DFT-LDA predicts that CH4N2S (P-421m) has an average volume per atom of 11.3 Å³/atom. SOGGA predicts that SrCuF4 (I41/a) has a calculated Eg of 0.96 eV. DFT-LDA predicts that orthorhombic Ti3NbCN2 (Imm2, #44) (on the lattice of Hf3NbCN2) has a density of states N(E) averaged over approximately EF ± 0.2 eV of 0.640 states/eV per atom. GGA-PBEsol predicts that orthorhombic Li2HgGeS2Se2 (Fmm2, #42) (+1% biaxial strain in the (001) plane) has an average volume per atom of 22.6 Å³/atom.